Calculated properties

Formula & Space group & System & Functional & Mean energy to give off all its P as a solid [eV per P atom] & Theoretical mass loss on complete release of P [%] \\
\hline
NbV2P & #63 & species: P & r2SCAN & 2.95 & 13.7 \\